Calculated properties

Formula	Symmetry	System	Functional	Remark	Mean electron mass [electron masses]
ordered Mg0.25Cd0.75S0.75Se0.25	Cm	-	r²SCAN	-	0.18
InSO3H	P-1	-	HSE	-	0.74
Cu2LaSbO2SSe	Imm2	-	vdW-DF-cx	-	0.40
ordered Ba0.5Sr0.5Al2S2Se2	C222	-	LMBJ	-	0.63
Pb2SnSeTe2	P3m1	-	HISS+SOC	doubtful: the gap is so narrow that the bands may be inverted	0.04
Hf2S3Se	Pm	sheet, 1 layer	r²SCAN+D3(BJ)	doubtful	0.43
Mg3S2Se	Cm	-	r²SCAN	-	0.26
SrBiSe2F	P4/nmm	sheet, 1 layer	r²SCAN+D3(BJ)	-	0.11
CsMgTlCl6	P312	-	DFT-LDA	-	0.98
HfSn2S3Se3	R3	-	rVV10	-	0.50
AgCu2AsS4	Pmn21	-	r²SCAN	-	0.13
ordered W0.5Mo0.5S1.5Se0.5	Pm	nanosheet, 1 layer thick	rev-vdW-DF2	doubtful	0.46
FeOs3In12	Amm2	-	TM	doubtful: the gap is so narrow that the bands may be inverted	0.78
CsCuCdSeS	C2/m	-	r²SCAN	-	0.34
KNaLiRhH6	F-43m	-	HSE	-	0.62
Na4Zn2TiSnS2Se6	Cm	-	r²SCAN	-	0.30
ordered K0.8Na0.2At	R-3m	-	r²SCAN	-	0.27
ordered BTe0.5Se0.5S	P-1	-	HSE06+D3	doubtful	1.48
ordered Mg0.5Zn0.5Se	Pmn2_1	-	HSE	-	0.17
ordered AlP0.5As0.25Sb0.25	P3m1	-	BEEF-vdW	doubtful	0.23
SiS2	P21/c	-	rVV10	doubtful	0.58
Al2ZrO5	Cmcm	-	optB86b-vdW	-	1.36
Ba4As2S	Fd-3m	-	r²SCAN+D3(BJ)	-	0.43
Cs2CuAs	Cmcm	-	MS-PBEl	doubtful	0.30